DFT results

## 38.2°[111] (0 1 -1)/(-5 8 -3) ATGB in fcc Cu
RPBE results
remark: not checked against measurements
GBE: 0.8 J/m2

## asymmetric 40.5° grain boundary (5 -14 3)/(-5 -13 6) (Σ23) in bcc Nb
r2SCAN results
remark: not checked against measurements; may depend on the cell's size
GBE: 1.16 J/m2